DFT results

CuF6NiTl2 (No. 123) by r²SCAN (remark: the magnetic order is undecided) => magnetic moment 0.00 μB/atom
SnP2Se6 (C2) by a fit to the RPA's screening (on r²SCAN's bands) => screening wavenumber 1.19 Å⁻¹